Calculated properties

r²SCAN+rVV10 run on α-cristobalite SiO2(101) surface with 4.9 single silanol groups/nm², reaction O-Sn(NMe2)3* + N2H4 → O-Sn(NMe2)2(NHNH2)* + HNMe2 (co-reactant's ligand exchange; following O-H* + Sn(NMe2)4 → O-Sn(NMe2)3* + HNMe2; the grafted Sn is bonded to one O of the surface), simulation box cross-sectional area: 1.63 nm2 finished: theoretical electronic gap of the thin slab model with its surface states prior to the reaction step = 3.48 eV, theoretical post-reaction bandgap of the thin slab with surface states included and any volatile product desorbed = 3.46 eV
HSE06-D3(BJ)//r²SCAN+rVV10 run on β-Si3N4(0001) with OH and NH coverages of 6.0 and 6.0 nm⁻², etch step (*N)2(*NH)Si(OH) + HF(g) + HF(g) → (*N)(*NH)SiF(OH) + *NH + HF(g) (HF breaking the Si-N back bond (to *N), with a second HF as the proton's relay), simulation box with 1.50 nm² in-plane area (remark: one edge is a state of the slab's back; the surface is metastable, as it has a lower form) finished: theoretical thin-slab bandgap (before the etch step, surface states included) = 5.02 eV, energy of the highest occupied state of the initial slab, referenced to vacuum = -7.26 eV, slab LUMO energy vs. vacuum before the reaction step = -2.24 eV, theoretical HOMO–LUMO gap of the thin slab after the step (including surface states, any gaseous product removed) = 5.01 eV, highest occupied orbital energy ε_HOMO of the slab relative to E_vac (post-step, any volatile product removed) = -7.05 eV, bottom of the slab's unoccupied states relative to vacuum at the end of the step, with any evolved gas removed = -2.04 eV
HSE06-D3(BJ)//r²SCAN+rVV10 run on bare (100) surface of Si0.5Ge0.5, p(2×2) reconstructed with tilted dimers, etch step (*Ge)(*GeCl)(*Si)SiCl → (*Ge)(*Si)SiCl2 + *Ge (Cl moving from its neighbour; once the site has reacted with 1 Cl2), simulation box with 1.22 nm² in-plane area (remark: its k-points omit Γ, so the gap may be too wide; one random arrangement of the alloy) finished: theoretical thin-slab bandgap (before the etch step, surface states included) = 1.05 eV, energy of the highest occupied state of the initial slab, referenced to vacuum = -5.85 eV, slab LUMO energy vs. vacuum before the reaction step = -4.80 eV, theoretical gap between the highest occupied and lowest unoccupied levels of the thin slab at the TS, including surface states = 1.05 eV, theoretical HOMO–LUMO gap of the thin slab with the reaction products adsorbed, including surface states = 1.05 eV
HSE06-D3(BJ)//r²SCAN+rVV10 run on Ge(100)-(2×1), with one H on each dimer atom, etch step (*Ge)2(*GeH)Ge(OH) + H2O(g) + NH3(g) → (*Ge)(*GeH)Ge(OH)2 + *GeH + NH3(g) (H2O breaking the Ge-Ge back bond, with NH3 as the proton's relay), 1.28 nm² cell (remark: its k-points omit Γ, so the gap may be too wide) finished: theoretical thin-slab bandgap (before the etch step, surface states included) = 1.75 eV, energy of the highest occupied state of the initial slab, referenced to vacuum = -5.12 eV, slab LUMO energy vs. vacuum before the reaction step = -3.37 eV, theoretical gap between the highest occupied and lowest unoccupied levels of the thin slab at the TS, including surface states = 1.67 eV, theoretical HOMO–LUMO gap of the thin slab after the step (including surface states, any gaseous product removed) = 1.77 eV, highest occupied orbital energy ε_HOMO of the slab relative to E_vac (post-step, any volatile product removed) = -5.29 eV
HSE06-D3(BJ)//r²SCAN+rVV10 run on bare (110)-oriented In0.5Ga0.5As substrate, etch step CH2F2(g) → CH2F (on 1 As) + F (on 1 Ga) (CH2F2 breaking its C-F bond), simulation box with 1.46 nm² in-plane area (remark: its k-points omit Γ, so the gap may be too wide; the alloy is an ordered stand-in) finished: theoretical thin-slab bandgap (before the etch step, surface states included) = 1.97 eV, energy of the highest occupied state of the initial slab, referenced to vacuum = -5.54 eV, slab LUMO energy vs. vacuum before the reaction step = -3.56 eV, theoretical gap between the highest occupied and lowest unoccupied levels of the thin slab at the TS, including surface states = 1.99 eV, theoretical HOMO–LUMO gap of the thin slab with the reaction products adsorbed, including surface states = 2.00 eV
HSE06-D3(BJ)//r²SCAN+rVV10 run on bare wurtzite ZnO(10-10), reaction BCl3 → BCl2* + Cl* (dissociative adsorption), simulation box cross-sectional area: 1.34 nm2 finished: theoretical electronic gap of the thin slab model with its surface states prior to the reaction step = 2.51 eV, energy of the slab's highest occupied state with respect to vacuum prior to reaction = -6.72 eV, energy of the slab's lowest unoccupied state relative to the vacuum level before reaction = -4.21 eV, theoretical gap between the highest occupied and lowest unoccupied levels of the thin slab at the transition state (surface states included) = 2.56 eV, theoretical HOMO–LUMO gap of the thin slab with adsorbed reaction products (including surface states) = 2.55 eV
HSE06-D3(BJ)//r²SCAN+rVV10 run on clean GaP(110), reaction Bi(CH3)3(g) → Bi(CH3)2* + CH3* (dissociative adsorption; Bi(CH3)2 goes to the P atom and CH3 to the Ga atom) at two bonded surface atoms (bare Ga and bare P), 1.25 nm² cell (remark: its k-points omit Γ, so the gap may be too wide) finished: theoretical electronic gap of the thin slab model with its surface states prior to the reaction step = 2.34 eV, energy of the slab's highest occupied state with respect to vacuum prior to reaction = -6.03 eV, energy of the slab's lowest unoccupied state relative to the vacuum level before reaction = -3.69 eV, theoretical gap between the highest occupied and lowest unoccupied levels of the thin slab at the transition state (surface states included) = 1.73 eV, theoretical HOMO–LUMO gap of the thin slab with adsorbed reaction products (including surface states) = 2.34 eV
HSE06-D3(BJ)//r²SCAN+rVV10 run on amorphous Ta2O5 with 4.7 × 10¹⁴ OH groups/cm², reaction O-TaCl4* + H2O → O-TaCl3(OH)* + HCl (co-reactant's ligand exchange; following O-H* + TaCl5 → O-TaCl4* + HCl; the grafted Ta is bonded to one O of the surface; one surface proton has also moved), simulation box cross-sectional area: 1.27 nm2 (remark: one patch of a glass that a learned potential made; the reference surface relaxed to a lower form) finished: theoretical electronic gap of the thin slab model with its surface states prior to the reaction step = 4.50 eV, energy of the slab's highest occupied state with respect to vacuum prior to reaction = -8.49 eV, energy of the slab's lowest unoccupied state relative to the vacuum level before reaction = -3.99 eV, theoretical post-reaction bandgap of the thin slab with surface states included and any volatile product desorbed = 4.79 eV, highest occupied orbital energy E_HOMO of the reacted slab (vacuum level at zero, any gaseous product desorbed) = -7.97 eV, lowest unoccupied orbital energy of the slab on the vacuum scale after the step, once any gaseous product has left = -3.18 eV
HSE06-D3(BJ)//r²SCAN+rVV10 run on slab of Si(110) whose top-layer atoms are each capped with one H, etch step (*Si)(*SiH)2SiF + HF(g) + NH3(g) → (*SiH)2SiF2 + *SiH + NH3(g) (HF breaking the Si-Si back bond, with NH3 as the proton's relay), simulation box with 1.25 nm² in-plane area (remark: its k-points omit Γ, so the gap may be too wide) finished: theoretical thin-slab bandgap (before the etch step, surface states included) = 2.51 eV, energy of the highest occupied state of the initial slab, referenced to vacuum = -5.69 eV, slab LUMO energy vs. vacuum before the reaction step = -3.18 eV, theoretical HOMO–LUMO gap of the thin slab after the step (including surface states, any gaseous product removed) = 2.55 eV, highest occupied orbital energy ε_HOMO of the slab relative to E_vac (post-step, any volatile product removed) = -5.94 eV, bottom of the slab's unoccupied states relative to vacuum at the end of the step, with any evolved gas removed = -3.39 eV
HSE06-D3(BJ)//r²SCAN+rVV10 run on bare amorphous InGaZnO4, etch step *GaF + HF(g) → *GaF-F + H (on 1 O), where F is shared with In (HF splitting its H-F bond; once the site has reacted with 1 HF), at a site with one Ga that starts bonded to O at 1.87, O at 1.89, O at 1.90, O at 1.94 and F at 2.20 Å, 1.16 nm² cell (remark: one patch of a glass that a learned potential made; the reference surface relaxed to a lower form; the saddle covers only a later part of the step) finished: theoretical gap between the highest occupied and lowest unoccupied levels of the thin slab at the TS, including surface states = 3.01 eV
HSE06-D3(BJ)//r²SCAN+rVV10 run on H-covered Si(001)-2×1, neutral Al atom on Si's site, 2.36 nm² cell (remark: its electronic state is in doubt; its k-points omit Γ, so the gap may be too wide) finished: theoretical gap of the thin slab with its surface states (with Al in the third atomic layer (under a dimer row)) = 0.26 eV, highest occupied level of the slab (with Al in the third atomic layer (under a dimer row), relative to vacuum) = -5.37 eV, lowest unoccupied level of the slab (with Al in the third atomic layer (under a dimer row), relative to vacuum) = -5.11 eV, theoretical slab HOMO–LUMO gap, Al in the 6th layer = 0.19 eV, highest occupied level of the slab (with Al in the sixth atomic layer, relative to vacuum) = -5.22 eV, lowest unoccupied level of the slab (with Al in the sixth atomic layer, relative to vacuum) = -5.03 eV
r²SCAN+rVV10 run on hydroxylated monoclinic HfO2(-111), with 2.3 terminal OH and 2.3 bridging OH per nm², reaction O-H* + GeI4 → O-GeI3* + HI (first ligand exchange), 1.31 nm² cell finished: theoretical electronic gap of the thin slab model with its surface states prior to the reaction step = 4.84 eV, theoretical post-reaction bandgap of the thin slab with surface states included and any volatile product desorbed = 2.94 eV
HSE06-D3(BJ)//r²SCAN+rVV10 run on (10-10) face of GaN with all outermost Ga singly NH2-terminated and all outermost N singly H-terminated, reaction NH2* + HCOOH → O2CH* + NH3 (surface group's replacement), simulation box cross-sectional area: 0.99 nm2 finished: theoretical electronic gap of the thin slab model with its surface states prior to the reaction step = 3.57 eV, energy of the slab's highest occupied state with respect to vacuum prior to reaction = -5.72 eV, energy of the slab's lowest unoccupied state relative to the vacuum level before reaction = -2.15 eV, theoretical post-reaction bandgap of the thin slab with surface states included and any volatile product desorbed = 3.59 eV, highest occupied orbital energy E_HOMO of the reacted slab (vacuum level at zero, any gaseous product desorbed) = -6.14 eV, lowest unoccupied orbital energy of the slab on the vacuum scale after the step, once any gaseous product has left = -2.55 eV
HSE06-D3(BJ)//r²SCAN+rVV10 run on fluorinated α-Al2O3(1-102), with 8.2 terminal F and 8.2 bridging F per nm², etch step *AlF + *O + HF(g) + HF(g) → *AlF-F + *O-H + HF(g), where F is shared with Al (HF splitting its H-F bond over AlF and O, with a second HF as the proton's relay), at a site with one Al that starts bonded to O at 1.83, O at 1.85, O at 1.88, O at 1.94, O at 2.00 and F at 1.93 Å, 1.22 nm² cell (remark: the saddle covers only a later part of the step; the surface is metastable, as it has a lower form) finished: theoretical gap between the highest occupied and lowest unoccupied levels of the thin slab at the TS, including surface states = 6.82 eV